Formula; Space group; Case; Method; Computed energy band gap [eV]
B₂CS; I-42d; (110) surface, slab thickness = 7.3 Å; DFT-HSE06; 1.45
Y3Sc3RhSi2; P-62m; -; DFT-PBEsol; 0.00